Relaxed structures from a DFT study of a Si dangling bond (backed by two Si and one O) near the interface of HfSiO4 on Si(001)

They can include metastable forms and reference structures, such as a clean host or a free molecule. Learned potentials proposed many of the starting structures, and made any amorphous part.

A reaction's end (H5Hf19O88SSi123, net moment 1 μB), relaxed in r2SCAN:
236
Lattice="10.8885 0 0 0 10.8885 0 -1.2979 0.0441 32.6726" pbc="T T T"
Si 5.389 9.938 0.04
O 1.256 4.021 0.106
O 9.268 1.519 0.201
O 3.63 6.807 0.156
Si 0.297 5.308 0.473
Si 4.866 5.771 0.454
Si 7.43 8.707 0.544
Si 10.337 0.39 0.724
Si 8.22 2.664 0.741
Si 2.595 7.956 0.713
Si 2.306 2.938 0.767
Si 9.435 4.306 1.807
Si 6.494 6.928 1.771
Si 3.873 9.603 1.832
Si 3.88 4.185 1.939
Si 9.141 9.646 1.902
Si 1.063 1.46 2.046
Si 6.654 1.502 2.026
Si 1.131 6.815 2.065
Si 7.936 5.586 3.117
Si 2.516 0.078 3.227
Si 10.567 8.254 3.219
Si 5.228 2.822 3.281
Si 10.64 2.903 3.328
Si 5.172 8.229 3.255
Si 7.911 0.096 3.381
Si 2.534 5.502 3.387
Si 3.841 1.448 4.617
Si 6.612 4.216 4.568
Si 9.232 6.901 4.597
Si 1.119 9.6 4.565
Si 9.296 1.492 4.661
Si 1.134 4.168 4.713
Si 3.864 6.908 4.688
Si 6.521 9.59 4.652
Si -0.203 0.103 5.958
Si 5.172 0.079 5.993
Si 2.485 2.776 6.02
Si 7.918 2.841 5.981
Si 5.254 5.542 5.985
Si 10.611 5.549 5.979
Si 7.898 8.24 5.997
Si 2.455 8.264 5.984
Si 6.554 1.456 7.319
Si 3.868 4.168 7.321
Si 1.092 6.898 7.33
Si 9.296 9.622 7.3
Si 1.126 1.422 7.384
Si 9.277 4.177 7.363
Si 6.567 6.884 7.394
Si 3.813 9.616 7.367
Si 7.918 0.077 8.657
Si -0.254 2.797 8.714
Si 5.208 2.808 8.687
Si 2.473 5.525 8.657
Si 7.923 5.515 8.747
Si 5.178 8.246 8.725
Si -0.258 8.258 8.682
Si 2.471 0.07 8.753
Si 9.243 1.424 10.049
Si 1.138 4.169 10.042
Si 3.866 1.454 10.055
Si 6.542 4.144 10.089
Si 3.798 6.868 10.065
Si 9.289 6.906 10.065
Si 1.093 9.575 10.08
Si 6.574 9.611 10.055
Si -0.296 0.048 11.395
Si 5.217 0.089 11.408
Si 7.874 2.746 11.442
Si 2.521 2.825 11.399
Si -0.226 5.537 11.39
Si 5.162 5.514 11.425
Si 7.913 8.237 11.436
Si 2.444 8.21 11.453
Si 1.13 1.418 12.64
Si 9.274 4.16 12.678
Si 3.858 9.601 12.733
Si 3.852 4.159 12.845
Si 1.091 6.848 12.847
Si 6.518 6.873 12.775
Si 9.254 9.598 12.82
Si 6.515 1.399 12.874
Si -0.206 2.79 13.936
Si 2.458 0.075 14.018
Si 7.868 5.435 14.053
Si 2.484 5.505 14.219
Si -0.305 8.21 14.187
Si 5.19 8.282 14.151
Si 7.871 10.899 14.231
Si 5.167 2.779 14.262
Si 9.346 1.482 15.304
Si 1.073 4.061 15.434
Si 9.1 6.852 15.446
Si 1.171 9.599 15.422
Si 3.68 1.405 15.524
Si 6.619 4.105 15.588
Si 3.877 6.898 15.551
Si 6.54 9.524 15.701
Si -0.111 0.227 16.628
Si -0.495 5.318 16.586
Si 5.636 5.902 16.724
Si 8.369 2.987 16.801
Si 2.751 8.536 16.829
Si 4.905 10.804 16.835
Si 2.029 2.471 16.909
Si 7.33 7.569 16.896
O 9.371 4.221 17.267
O 0.91 1.304 17.418
O 3.863 9.645 17.539
H 9.985 10.359 17.627
O 0.329 6.203 17.667
O 5.354 0.831 18.123
O 8.201 2.041 18.091
H 5.256 5.555 18.116
O 2.096 8.196 18.293
O 2.396 3.006 18.391
O 7.618 7.549 18.513
Hf 0.569 7.17 19.314
O 3.13 0.632 19.619
Si 4.762 0.988 19.614
O -0.346 0.44 19.838
O 9.893 8.552 19.776
Hf 3.183 9.4 19.882
Hf 8.807 1.708 19.952
Hf 1.493 2.083 19.963
O 9.797 5.874 19.997
O -0.146 3.24 20.13
O 5.069 2.428 20.249
O 4.302 5.023 20.247
O 4.125 7.715 20.16
O 7.479 0.369 20.295
O 1.911 6.229 20.324
O 1.248 9.212 20.325
O 8.291 3.626 20.427
Hf 8.228 7.273 20.369
Si -0.253 9.834 20.508
O 5.175 10.511 20.463
Si 9.685 4.372 20.699
Si 3.476 6.332 20.754
Si 4.208 3.599 21.011
O 2.668 3.148 21.097
O 7.6 8.974 21.277
Si 6.598 10.334 21.433
O 7.026 6.2 21.652
O 1.352 0.936 21.879
O 3.13 9.736 22.043
O 9.291 1.645 22.107
O -0.645 9.888 22.073
O 9.913 4.695 22.278
O 3.562 6.489 22.34
O 9.276 7.334 22.359
O 4.871 3.861 22.501
O 5.719 9.206 22.573
Si 2.629 0.273 22.704
O 6.877 0.539 22.651
O 3.81 1.315 22.908
Si 7.976 1.643 23.124
Si 9.632 5.992 23.216
Hf 7.326 7.982 23.198
Hf -0.223 0.391 23.31
Hf 6.514 5.024 23.321
Hf 4.1 8.159 23.267
O 7.274 3.073 23.374
O 5.708 6.935 23.878
O 2.068 7.931 24.042
O 8.222 5.863 24.053
O 1.805 10.874 24.086
Hf 4.567 2.633 24.185
O 0.036 6.101 24.155
O 8.863 0.977 24.356
O 7.801 9.12 24.67
Si 1.303 6.758 24.891
O 5.633 1.248 25.043
O 3.992 9.238 25.038
O -0.278 10.015 24.956
O 5.595 4.331 25.179
O 2.994 3.064 25.298
O 2.398 5.62 25.281
Hf 1.671 9.385 25.675
Hf 8.82 10.305 25.812
Si 2.498 4.304 26.22
O 0.845 7.65 26.159
Si 5.852 1.017 26.605
Si 4.524 9.168 26.56
O 7.406 0.658 26.938
O 1.039 4.141 26.935
O 5.614 8.021 26.909
O -1.071 1.115 26.97
O 5.037 10.605 27.076
Hf 5.681 4.327 27.206
O 3.112 8.917 27.324
O 1.182 10.527 27.261
O 5.541 2.393 27.365
O 8.938 9.164 27.426
O 3.55 4.485 27.471
O 7.617 4.604 27.679
Si 0.175 0.681 27.853
O 1.107 1.899 28.465
Si 5.752 7.543 28.483
O 5.175 6.024 28.57
Hf 8.36 1.064 28.708
Hf 0.604 3.985 28.79
O 9.558 3.15 28.883
Si 8.65 4.553 28.922
O 7.314 7.628 28.909
Si 8.381 8.861 28.908
O -0.919 5.559 28.977
O 3.425 0.608 29.103
O -0.664 0.226 29.202
O 4.817 8.473 29.38
Hf 3.131 9.503 29.41
O 7.727 10.238 29.457
O 5.272 3.746 29.632
O 1.602 5.609 29.645
O 1.333 8.631 29.647
Si 2.278 1.554 29.668
Hf 3.667 4.93 29.722
O 7.209 2.059 29.915
O 2.431 3.183 29.915
O 9.634 8.452 29.896
O 7.752 4.589 30.274
Hf 0.113 6.964 30.291
Si 6.61 3.435 30.495
O 1.473 0.584 30.698
Hf 0.096 10.022 30.779
H 5.432 1.007 31.447
O 3.378 9.363 31.403
O 3.957 5.362 31.595
O -0.972 6.114 31.706
H 6.691 8.272 31.919
O 0.485 8.387 32.003
O 6.259 3.375 32.065
O -1.134 10.748 32.07
S 4.297 1.196 32.151
H 1.673 2.287 32.324

A reaction's end (H5Hf19O88SSi123, net moment 1 μB), relaxed in r2SCAN:
236
Lattice="10.8885 0 0 0 10.8885 0 -1.2979 0.0441 32.6726" pbc="T T T"
O 9.263 1.406 0.128
O 3.606 6.83 0.093
Si 1.878 2.6 0.224
O 1.549 4.179 0.448
Si 4.84 5.787 0.434
Si 5.678 10.237 0.453
Si 8.14 2.498 0.632
Si 0.338 5.295 0.557
Si 7.459 8.633 0.623
Si 10.323 0.287 0.704
Si 2.563 7.948 0.72
Si 9.38 4.182 1.729
Si 6.511 1.254 1.783
Si 6.472 6.867 1.788
Si 3.879 9.542 1.843
Si 9.172 9.558 1.912
Si 1.02 1.386 2.004
Si 3.989 4.289 2.058
Si 1.124 6.826 2.123
Si 7.93 5.497 3.083
Si 2.513 0.038 3.196
Si 5.258 2.714 3.199
Si 7.88 0.05 3.3
Si 10.623 2.856 3.276
Si 5.151 8.157 3.276
Si 10.573 8.234 3.275
Si 2.515 5.483 3.421
Si 6.621 4.111 4.53
Si 3.837 1.413 4.579
Si 9.269 1.445 4.609
Si 9.214 6.832 4.577
Si 6.519 9.547 4.625
Si 1.124 9.589 4.58
Si 1.105 4.116 4.688
Si 3.853 6.864 4.723
Si 10.649 0.067 5.939
Si 5.166 0.041 5.965
Si 2.472 2.732 5.989
Si 7.932 2.79 5.976
Si 5.252 5.453 5.953
Si 10.6 5.502 5.968
Si 2.455 8.243 6
Si 7.882 8.184 5.973
Si 6.548 1.411 7.301
Si 3.853 4.115 7.304
Si 1.081 6.861 7.317
Si 9.278 9.57 7.282
Si 1.105 1.387 7.357
Si 9.276 4.136 7.36
Si 6.553 6.822 7.364
Si 3.816 9.591 7.365
Si 7.907 0.032 8.643
Si 2.468 5.488 8.639
Si 2.456 0.042 8.736
Si -0.255 2.762 8.708
Si 5.199 2.763 8.671
Si 7.914 5.476 8.734
Si -0.27 8.219 8.67
Si 5.175 8.198 8.705
Si 3.852 1.421 10.044
Si 9.236 1.385 10.033
Si 1.135 4.137 10.032
Si 3.791 6.832 10.05
Si 6.567 9.567 10.041
Si 6.531 4.107 10.074
Si 9.277 6.869 10.055
Si 1.083 9.542 10.065
Si -0.301 0.017 11.383
Si 5.207 0.05 11.392
Si 7.867 2.712 11.426
Si 2.517 2.799 11.393
Si -0.232 5.505 11.379
Si 5.157 5.483 11.413
Si 2.437 8.179 11.438
Si 7.907 8.205 11.429
Si 1.122 1.392 12.631
Si 9.265 4.128 12.666
Si 3.848 9.57 12.723
Si 3.848 4.135 12.839
Si 1.085 6.819 12.835
Si 6.51 6.843 12.769
Si 9.248 9.571 12.81
Si 6.506 1.367 12.856
Si -0.214 2.765 13.931
Si 2.454 0.052 14.007
Si 7.867 5.41 14.045
Si 5.181 8.255 14.146
Si 5.166 2.754 14.25
Si 2.481 5.484 14.212
Si -0.308 8.185 14.175
Si 7.864 10.874 14.22
Si 9.334 1.46 15.299
Si 1.066 4.043 15.425
Si 9.098 6.83 15.437
Si 1.165 9.577 15.408
Si 3.676 1.387 15.514
Si 6.616 4.083 15.58
Si 3.867 6.88 15.555
Si 6.532 9.504 15.691
Si -0.117 0.205 16.616
Si -0.493 5.305 16.586
Si 5.633 5.882 16.717
Si 8.367 2.972 16.798
Si 2.742 8.53 16.828
Si 4.902 10.791 16.829
Si 2.021 2.454 16.898
Si 7.327 7.551 16.887
O 9.37 4.206 17.259
O 0.907 1.283 17.395
O 3.856 9.639 17.532
H 9.988 10.339 17.624
O 0.328 6.186 17.673
O 5.353 0.821 18.117
O 8.203 2.041 18.097
H 5.263 5.529 18.11
O 2.07 8.212 18.288
O 2.38 2.992 18.382
O 7.623 7.54 18.502
Hf 0.567 7.171 19.313
O 3.131 0.637 19.616
Si 4.764 0.995 19.608
O -0.336 0.448 19.839
O 9.892 8.561 19.772
Hf 3.179 9.411 19.895
Hf 8.815 1.717 19.958
Hf 1.495 2.088 19.971
O 9.795 5.882 20.001
O -0.137 3.253 20.14
O 4.137 7.726 20.098
O 5.069 2.442 20.231
O 4.305 5.039 20.243
O 7.484 0.381 20.299
O 1.922 6.25 20.328
O 1.249 9.215 20.34
O 8.302 3.634 20.444
Hf 8.225 7.284 20.364
Si -0.251 9.84 20.509
O 5.176 10.529 20.473
Si 9.694 4.384 20.712
Si 3.494 6.363 20.736
Si 4.213 3.613 21
O 2.675 3.157 21.094
O 7.573 8.98 21.271
Si 6.596 10.353 21.439
O 7.022 6.217 21.651
O 1.359 0.937 21.89
O 9.31 1.651 22.11
O 3.142 9.748 22.056
O -0.652 9.895 22.07
O 9.936 4.723 22.288
O 3.597 6.555 22.318
O 9.271 7.351 22.347
O 4.879 3.875 22.49
O 5.707 9.232 22.606
Si 2.637 0.282 22.718
O 6.888 0.557 22.652
O 3.813 1.334 22.914
Si 7.994 1.655 23.124
Si 9.636 6.023 23.218
Hf 7.315 7.99 23.19
Hf -0.209 0.383 23.317
Hf 6.53 5.029 23.319
Hf 4.101 8.178 23.325
O 7.315 3.1 23.362
O 5.71 6.951 23.898
O 2.041 7.984 24.005
O 8.225 5.886 24.051
O 1.826 10.89 24.11
Hf 4.554 2.671 24.178
O 0.017 6.164 24.183
O 8.875 0.972 24.353
O 7.805 9.118 24.663
Si 1.325 6.797 24.865
O 5.677 1.313 24.996
O -0.261 9.996 24.951
O 5.599 4.374 25.156
O 2.433 5.646 25.178
O 3.932 9.168 25.176
O 2.994 3.092 25.312
Hf 1.709 9.406 25.727
Hf 8.834 10.29 25.798
Si 2.515 4.376 26.18
O 0.957 7.642 26.199
Si 5.887 1.09 26.559
Si 4.496 9.26 26.697
O 7.407 0.636 26.912
O 9.787 1.133 26.943
O 1.051 4.261 26.894
O 5.008 10.738 27.037
O 5.629 8.171 27.087
Hf 5.689 4.417 27.193
O 5.627 2.486 27.298
O 1.117 10.529 27.262
O 3.574 4.604 27.417
O 8.946 9.134 27.406
O 3.135 9.1 27.543
O 7.602 4.732 27.711
Si 0.149 0.723 27.824
O 1.097 1.967 28.336
O 5.148 6.132 28.645
Si 5.758 7.64 28.641
Hf 8.353 1.075 28.673
Hf 0.573 4.063 28.734
O 9.533 3.197 28.833
Si 8.434 8.859 28.905
O 3.555 0.825 29.027
Si 8.624 4.595 28.956
O -0.94 5.598 29.042
O 7.343 7.651 29.017
O -0.655 0.301 29.203
Si 2.3 1.66 29.492
O 7.8 10.237 29.463
O 5.232 3.79 29.555
O 1.597 5.679 29.621
O 4.863 8.553 29.609
Hf 3.658 5.019 29.691
Hf 3.3 9.767 29.676
O 7.152 2.058 29.802
O 2.379 3.284 29.766
O -1.122 8.47 29.823
O 1.585 8.708 29.931
O 7.711 4.545 30.304
Si 6.538 3.396 30.433
Hf 0.174 6.967 30.387
O 1.578 0.55 30.474
Hf 0.135 10.029 30.712
H -0.04 2.318 31.576
O 3.947 5.379 31.582
O 3.845 10.274 31.582
O -0.883 5.999 31.735
H 6.622 8.281 31.936
O 6.14 3.204 31.979
O 0.383 8.384 32.057
O -1.039 10.715 32.079
H 2.597 1.112 32.209
S 2.708 2.384 32.667

A reaction's end (H5Hf19O88SSi123, net moment 1 μB), relaxed in r2SCAN:
236
Lattice="10.8885 0 0 0 10.8885 0 -1.2979 0.0441 32.6726" pbc="T T T"
O 1.168 3.899 0.116
O 3.598 6.814 0.094
O 9.251 1.416 0.153
Si 4.829 5.774 0.415
Si 5.642 10.15 0.444
Si 0.232 5.226 0.451
Si 8.118 2.494 0.643
Si 7.457 8.587 0.625
Si 10.32 0.305 0.702
Si 2.536 7.912 0.719
Si 2.219 2.903 0.876
Si 6.5 1.175 1.749
Si 9.334 4.165 1.756
Si 6.461 6.832 1.802
Si 3.862 4.157 1.927
Si 3.844 9.496 1.859
Si 9.18 9.535 1.909
Si 1.019 1.34 2.076
Si 1.103 6.71 2.062
Si 5.206 2.64 3.134
Si 7.891 5.46 3.11
Si 10.565 8.15 3.236
Si 7.868 0.01 3.301
Si 10.592 2.837 3.307
Si 5.135 8.125 3.284
Si 2.488 10.853 3.25
Si 2.508 5.427 3.401
Si 6.565 4.049 4.501
Si 3.82 1.368 4.584
Si 9.244 1.398 4.618
Si 9.196 6.796 4.579
Si 1.09 9.498 4.585
Si 6.508 9.511 4.629
Si 1.098 4.084 4.7
Si 3.837 6.814 4.712
Si 10.631 0.012 5.934
Si 5.227 5.401 5.948
Si 2.459 2.69 5.994
Si 7.889 2.747 5.962
Si 10.584 5.469 5.971
Si 7.87 8.149 5.976
Si 2.435 8.178 6.002
Si 5.154 10.891 5.967
Si 1.089 1.339 7.35
Si 6.528 1.371 7.308
Si 3.833 4.075 7.312
Si 9.247 4.096 7.344
Si 1.062 6.817 7.331
Si 9.259 9.534 7.29
Si 6.538 6.777 7.354
Si 3.799 9.545 7.356
Si 2.452 5.449 8.649
Si 7.893 10.887 8.649
Si -0.276 2.722 8.693
Si 5.184 2.729 8.677
Si 7.9 5.44 8.729
Si -0.284 8.187 8.676
Si 5.162 8.159 8.697
Si 2.444 10.89 8.731
Si 3.836 1.385 10.043
Si 9.223 1.355 10.033
Si 1.113 4.097 10.029
Si 3.779 6.801 10.05
Si 6.551 9.531 10.039
Si 6.518 4.076 10.075
Si 9.262 6.836 10.055
Si 1.071 9.512 10.067
Si 5.195 0.02 11.391
Si 7.858 2.687 11.425
Si 2.503 2.768 11.392
Si -0.243 5.474 11.378
Si 5.149 5.457 11.413
Si 2.428 8.152 11.437
Si 7.896 8.177 11.429
Si -0.31 10.881 11.384
Si 1.11 1.369 12.635
Si 9.254 4.104 12.668
Si 3.837 9.545 12.724
Si 3.837 4.112 12.835
Si 1.077 6.793 12.831
Si 6.501 6.82 12.771
Si 9.239 9.547 12.807
Si 6.496 1.343 12.852
Si -0.222 2.747 13.934
Si 2.448 0.033 14.008
Si 7.863 5.393 14.048
Si 5.174 8.235 14.147
Si 5.162 2.737 14.245
Si 2.477 5.467 14.212
Si -0.313 8.164 14.171
Si 7.857 10.855 14.216
Si 9.324 1.442 15.3
Si 1.059 4.032 15.422
Si 9.094 6.817 15.439
Si 1.157 9.559 15.405
Si 3.672 1.375 15.508
Si 6.61 4.069 15.58
Si 3.862 6.865 15.56
Si 6.526 9.49 15.687
Si -0.122 0.189 16.612
Si -0.49 5.301 16.593
Si 5.632 5.87 16.721
Si 8.365 2.965 16.798
Si 2.74 8.526 16.829
Si 4.902 10.787 16.826
Si 2.017 2.442 16.889
Si 7.326 7.544 16.89
O 9.37 4.199 17.255
O 0.908 1.268 17.373
O 3.854 9.639 17.524
H 9.99 10.328 17.63
O 0.33 6.182 17.681
O 5.361 0.818 18.108
O 8.203 2.042 18.102
H 5.264 5.514 18.112
O 2.066 8.219 18.288
O 2.373 2.991 18.368
O 7.629 7.552 18.502
Hf 0.573 7.183 19.318
O 3.145 0.655 19.611
Si 4.778 1.012 19.602
O -0.322 0.471 19.84
O 9.905 8.584 19.774
Hf 3.187 9.433 19.901
Hf 8.83 1.739 19.963
Hf 1.509 2.111 19.983
O 9.802 5.905 20.006
O -0.121 3.281 20.146
O 4.15 7.749 20.083
O 5.083 2.467 20.207
O 4.318 5.066 20.232
O 7.497 0.409 20.307
O 1.935 6.277 20.338
O 1.261 9.235 20.343
O 8.314 3.657 20.443
Hf 8.233 7.314 20.371
Si -0.238 9.863 20.513
O 5.192 10.555 20.478
Si 9.705 4.407 20.718
Si 3.511 6.389 20.735
Si 4.237 3.638 20.988
O 2.698 3.184 21.087
O 7.593 9.012 21.279
Si 6.612 10.384 21.45
O 7.033 6.25 21.649
O 1.385 0.965 21.884
O 9.328 1.683 22.109
O 3.16 9.771 22.053
O -0.632 9.927 22.075
O 9.946 4.75 22.293
O 3.633 6.586 22.314
O 9.287 7.382 22.345
O 4.909 3.899 22.473
O 5.731 9.269 22.613
Si 2.663 0.309 22.714
O 6.913 0.591 22.661
O 3.847 1.354 22.899
Si 8.018 1.692 23.13
Si 9.653 6.055 23.219
Hf 7.348 8.035 23.209
Hf -0.185 0.419 23.321
Hf 6.543 5.07 23.312
Hf 4.127 8.212 23.33
O 7.322 3.13 23.366
O 5.737 6.992 23.908
O 8.24 5.924 24.05
O 2.079 8.013 24.019
O 1.848 0.037 24.104
Hf 4.604 2.684 24.163
O 0.035 6.207 24.177
O 8.909 1.03 24.362
O 7.851 9.182 24.659
Si 1.34 6.836 24.874
O 5.699 1.323 25.014
O -0.235 10.046 24.958
O 5.623 4.405 25.141
O 2.431 5.67 25.187
O 3.966 9.253 25.152
O 3.039 3.12 25.279
Hf 1.729 9.456 25.735
Hf 8.87 10.356 25.817
Si 2.534 4.381 26.163
O 0.961 7.691 26.197
Si 5.907 1.124 26.582
Si 4.522 9.304 26.677
O 7.443 0.707 26.924
O 1.074 4.215 26.871
O -1.039 1.181 26.992
O 5.657 8.209 27.039
O 5.042 10.766 27.077
Hf 5.715 4.446 27.171
O 5.616 2.519 27.308
O 1.178 10.616 27.252
O 3.591 4.633 27.398
O 8.958 9.18 27.404
O 3.153 9.1 27.503
O 7.631 4.729 27.688
Si 0.218 0.781 27.892
O 1.118 1.99 28.529
O 5.197 6.146 28.566
Si 5.781 7.663 28.586
Hf 8.394 1.117 28.689
Hf 0.604 4.071 28.721
O 9.551 3.219 28.866
Si 8.645 4.619 28.944
Si 8.435 8.904 28.899
O -0.927 5.627 29.011
O 7.354 7.687 28.988
O 3.48 0.781 29.066
O -0.642 0.28 29.215
O 7.793 10.279 29.455
O 5.231 3.845 29.578
Hf 3.658 5.102 29.624
O 1.608 5.755 29.569
O 4.848 8.524 29.561
Hf 3.276 9.735 29.641
Si 2.389 1.718 29.77
O 7.164 2.106 29.802
O 2.388 3.415 29.755
O -1.145 8.492 29.828
O 1.542 8.713 29.887
O 7.72 4.603 30.285
Hf 0.151 6.998 30.34
Si 6.555 3.449 30.425
O 1.521 0.572 30.617
Hf 0.14 10.053 30.744
O 3.942 5.389 31.56
O 3.821 10.111 31.578
O -0.938 6.052 31.704
S 3.519 1.979 31.857
H 6.612 8.217 31.942
H 3.696 3.307 31.961
O 6.197 3.274 31.989
O 0.389 8.387 32.058
O -1.08 10.734 32.074
H 1.892 2.227 32.484

A reaction's end (H5Hf19O88SSi123, net moment 1 μB), relaxed in r2SCAN:
236
Lattice="10.8885 0 0 0 10.8885 0 -1.2979 0.0441 32.6726" pbc="T T T"
O 9.301 1.45 0.14
O 3.614 6.849 0.064
O 1.313 3.944 0.163
Si 4.834 5.801 0.443
Si 0.299 5.231 0.499
Si 5.704 10.198 0.452
Si 8.154 2.511 0.65
Si 7.509 8.632 0.638
Si 10.396 0.368 0.7
Si 2.556 7.949 0.714
H 4.84 2.128 0.816
Si 2.284 3.024 1.101
Si 6.564 1.226 1.812
Si 9.37 4.191 1.755
Si 6.485 6.874 1.804
Si 3.877 9.534 1.854
Si 9.238 9.597 1.911
Si 1.05 1.388 2.134
Si 3.914 4.302 2.096
Si 1.135 6.761 2.086
Si 7.931 5.505 3.103
Si 5.259 2.705 3.215
Si 10.595 8.204 3.246
Si 7.917 0.034 3.333
Si 10.605 2.88 3.334
Si 5.161 8.163 3.29
Si 2.53 10.885 3.269
Si 2.51 5.537 3.495
Si 6.623 4.117 4.54
Si 3.851 1.404 4.613
Si 9.224 6.844 4.584
Si 1.119 9.545 4.604
Si 6.53 9.545 4.644
Si 9.264 1.452 4.651
Si 1.105 4.135 4.735
Si 3.868 6.9 4.771
Si -0.233 0.054 5.937
Si 5.184 0.042 5.98
Si 2.479 2.732 5.999
Si 7.917 2.795 5.99
Si 5.254 5.456 5.96
Si 10.596 5.521 5.985
Si 2.454 8.249 6.036
Si 7.896 8.185 5.978
Si 6.55 1.414 7.321
Si 3.857 4.117 7.311
Si 1.081 6.863 7.341
Si 9.283 9.573 7.291
Si 1.11 1.38 7.356
Si 9.272 4.144 7.364
Si 6.565 6.822 7.367
Si 3.823 9.601 7.38
Si 7.915 0.034 8.644
Si 2.471 5.485 8.64
Si 2.461 0.049 8.738
Si -0.253 2.762 8.692
Si 5.2 2.767 8.674
Si 7.917 5.481 8.736
Si -0.268 8.227 8.675
Si 5.182 8.197 8.698
Si 3.853 1.428 10.047
Si 9.242 1.391 10.029
Si 1.134 4.135 10.026
Si 3.795 6.835 10.045
Si 6.57 9.569 10.036
Si 6.533 4.112 10.074
Si 9.279 6.876 10.056
Si 1.087 9.549 10.066
Si -0.298 0.024 11.377
Si 5.21 0.054 11.382
Si 7.871 2.716 11.417
Si 2.516 2.804 11.388
Si -0.228 5.507 11.368
Si 5.159 5.489 11.406
Si 2.442 8.182 11.428
Si 7.908 8.21 11.423
Si 1.123 1.397 12.626
Si 9.268 4.133 12.656
Si 3.851 9.575 12.714
Si 6.509 1.371 12.846
Si 3.849 4.141 12.829
Si 1.089 6.823 12.824
Si 6.512 6.85 12.762
Si 9.25 9.577 12.803
Si -0.213 2.771 13.919
Si 2.457 0.057 13.995
Si 7.87 5.416 14.031
Si 5.183 8.261 14.135
Si 5.167 2.758 14.236
Si 2.482 5.49 14.201
Si -0.305 8.191 14.163
Si 7.867 10.88 14.211
Si 9.338 1.466 15.29
Si 1.067 4.049 15.412
Si 9.1 6.836 15.425
Si 1.167 9.586 15.398
Si 3.677 1.392 15.502
Si 3.87 6.886 15.543
Si 6.617 4.089 15.564
Si 6.532 9.51 15.681
Si -0.112 0.214 16.609
Si -0.494 5.308 16.572
Si 5.636 5.886 16.703
Si 8.365 2.981 16.782
Si 2.744 8.535 16.813
Si 4.901 10.798 16.82
Si 2.024 2.463 16.883
Si 7.328 7.556 16.871
O 9.37 4.211 17.25
O 0.911 1.293 17.398
O 3.852 9.647 17.532
H 9.994 10.346 17.616
O 0.326 6.187 17.667
O 5.349 0.831 18.108
O 8.193 2.053 18.087
H 5.269 5.534 18.097
O 2.074 8.213 18.278
O 2.384 3.006 18.367
O 7.621 7.547 18.491
Hf 0.565 7.179 19.297
O 3.127 0.648 19.608
Si 4.759 1.005 19.597
O -0.344 0.461 19.827
O 9.888 8.569 19.763
Hf 8.808 1.731 19.94
Hf 1.488 2.096 19.941
Hf 3.175 9.418 19.863
O 9.79 5.892 19.994
O -0.145 3.261 20.126
O 4.132 7.737 20.101
O 5.064 2.45 20.226
O 4.297 5.05 20.238
O 7.483 0.391 20.291
O 1.913 6.261 20.324
Hf 8.224 7.295 20.348
O 1.247 9.232 20.32
O 8.294 3.646 20.439
Si -0.255 9.852 20.492
O 5.172 10.538 20.461
Si 9.689 4.393 20.702
Si 3.484 6.372 20.731
Si 4.202 3.62 20.989
O 2.665 3.162 21.078
O 7.567 8.988 21.261
Si 6.592 10.363 21.424
O 7.017 6.226 21.644
O 1.35 0.949 21.876
O 3.137 9.759 22.044
O 9.301 1.664 22.101
O -0.656 9.905 22.055
O 9.932 4.73 22.279
O 3.587 6.562 22.315
O 9.265 7.361 22.345
O 4.866 3.886 22.482
O 6.877 0.564 22.642
O 5.702 9.24 22.596
Si 2.629 0.292 22.699
O 3.802 1.346 22.907
Si 7.982 1.665 23.11
Si 9.63 6.029 23.21
Hf 7.309 7.998 23.177
Hf -0.218 0.399 23.294
Hf 6.521 5.044 23.3
Hf 4.092 8.191 23.307
O 7.29 3.102 23.357
O 5.704 6.958 23.886
O 8.219 5.885 24.042
O 2.028 8 23.99
O 1.818 10.901 24.094
Hf 4.553 2.678 24.165
O 0.014 6.167 24.176
O 8.863 0.983 24.34
O 7.795 9.122 24.659
Si 1.318 6.811 24.853
O -0.27 10.011 24.937
O 5.655 1.309 24.999
O 5.598 4.382 25.158
O 2.438 5.672 25.174
O 3.922 9.174 25.172
O 2.996 3.114 25.306
Hf 1.697 9.423 25.7
Hf 8.824 10.306 25.776
Si 2.517 4.398 26.171
O 0.949 7.66 26.186
Si 5.875 1.091 26.559
Si 4.49 9.254 26.691
O 7.403 0.654 26.907
O 9.781 1.162 26.921
O 1.048 4.295 26.882
O 5.021 10.724 27.048
O 5.617 8.154 27.077
Hf 5.686 4.415 27.18
O 1.13 10.563 27.232
O 5.608 2.486 27.302
O 3.57 4.617 27.421
O 8.949 9.16 27.396
O 3.136 9.101 27.55
O 7.596 4.722 27.721
Si 0.149 0.749 27.788
O 1.097 1.998 28.295
Si 5.767 7.639 28.631
Hf 8.356 1.089 28.659
Hf 0.567 4.096 28.718
O 5.16 6.129 28.659
O 9.54 3.208 28.852
Si 8.44 8.878 28.891
O 3.542 0.833 29.016
Si 8.616 4.599 28.969
O -0.952 5.613 29.044
O 7.354 7.665 29
O -0.647 0.313 29.169
Si 2.285 1.68 29.453
O 7.809 10.253 29.462
O 5.214 3.783 29.579
O 1.593 5.703 29.619
O 4.878 8.553 29.607
Hf 3.658 5.03 29.686
Hf 3.324 9.771 29.662
O 7.152 2.065 29.797
O 2.362 3.299 29.77
O -1.116 8.493 29.813
O 1.599 8.75 29.931
O 7.699 4.548 30.317
Si 6.53 3.392 30.443
Hf 0.166 6.99 30.389
O 1.543 0.632 30.476
Hf 0.145 10.064 30.691
O 3.913 5.321 31.605
O 3.861 10.266 31.581
O -0.906 6.034 31.728
H 6.644 8.275 31.943
O 6.129 3.187 31.99
O 0.38 8.411 32.05
O -0.962 10.825 32.071
S 2.597 2.128 32.465
H 2.391 0.808 32.651
